compound & space group & case & theory & remark & result \\
\hline
AgMoCl6 & R-3, no. 148 & - & r2SCAN meta-GGA & - & DOS near EF (about ±0.2 eV) 0.520 states/eV per atom; spin polarisation in the vicinity of the Fermi level 100 %; maximum local spin moment 0.891 μB \\
AuCuCs2Cl2Br4 & I4/mmm, no. 139 & - & DFT (PBEsol) & - & lowest ω_opt(Γ) (< 0 if imaginary) 25.45 1/cm \\
Mg4La4Al3CdIn4 & P-43m & - & HSE06 hybrid DFT & - & DOS near EF (about ±0.4 eV) 0.427 states/eV per atom \\
GaB2N2Sb & Fmm2, no. 42 & - & r²SCAN+rVV10 & - & E_f -0.1 eV atom⁻¹ \\
C6H9AlF3NO & P21/c, no. 14 & - & r²SCAN+D3(BJ) & - & E_f -0.9 eV atom⁻¹ \\
CeK3As2S8 & P21/c, no. 14 & lattice parameters set to K3CeP2S8 values & MVS & - & maximum local spin moment 1.053 μB \\
Li2Ta2Se3S & P3m1 & - & DFT-LDA & - & directional harmonic mean hole mass ⟨1/mh*⟩⁻¹ 0.645 m_0 \\
BiCa2I & P3m1, no. 156 & - & DFT (PBEsol) & - & shear modulus (VRH average) 5.08 GPa; polycrystalline Young's modulus (Hill) 14.30 GPa; elastic stiffness coefficient c11 40.66 GPa; elastic stiffness coefficient c12 16.39 GPa; elastic stiffness coefficient c13 17.96 GPa \\
perfluoropentacene (C22F14) & C2/m, no. 12 & - & rVV10 & doubtful & electron effective mass m* 1.42 m_0 \\
PtCoLaSi2 & P4/nmm, no. 129 & FM ordering & DFT-LDA & - & E_f -1.0 eV atom⁻¹ \\
PbGe2SeTe2 & I4/mmm, no. 139 & - & DFT (PBEsol) & - & compression modulus 54 GPa \\
Zn3Cd2S3Te2 & R3m, no. 160 & - & HSE06 hybrid DFT & - & calculated VBM–CBM gap 1.3 eV \\
KMgBiI6 & P312 & +1.5% biaxial strain in the (0001) plane, other dimensions held & DFT (PBEsol) & - & electron effective mass m* 0.99 m_0 \\
BaSrZr2O6 & Fm-3m & - & revTPSS & doubtful: it includes the strain energy of another functional's geometry & ΔE relative to the Amm2 configuration 2.582 meV/atom \\
AlNi4Y2Ge3 & P-4m2, no. 115 & uniaxial [100] strain of -3% & HSE06 hybrid DFT & - & volume per atom 16 Å^3/atom \\
AlPtLaGe & Cmcm, no. 63 & - & r²SCAN+rVV10 & - & DOS near EF (about ±0.2 eV) 0.580 states/eV per atom \\
Sc2HfO & P63/mmc & - & OFR2 & - & volume per atom 17 Å^3/atom \\
Sc5AsTe4 & Immm & - & SCAN+rVV10 & - & E_f -1.3 eV atom⁻¹ \\
C6H11NO2 & Pna21, no. 33 & under an applied pressure of 6 GPa & M06-SX & - & calculated VBM–CBM gap 6.8 eV \\
C30H32N2O2 & P-1 & - & r²SCAN+D4 & - & calculated VBM–CBM gap 0.8 eV \\
Al4NiCo5Nb2 & I4/mmm, no. 139 & - & rev-vdW-DF2 & doubtful: it includes the strain energy of another functional's geometry & E_f -0.5 eV atom⁻¹ \\
Ga3Ni4Ti & I4/mmm, no. 139 & - & DFT (PBEsol) & - & DOS near EF (about ±0.2 eV) 0.380 states/eV per atom \\
PtPd5 & C2/m & - & DFT (PBEsol) & - & volume per atom 15 Å^3/atom \\
PtFe3Hf4 & Pmmm, no. 47 & - & mBEEF & - & magnetic moment per atom 0.2 Bohr magnetons per atom \\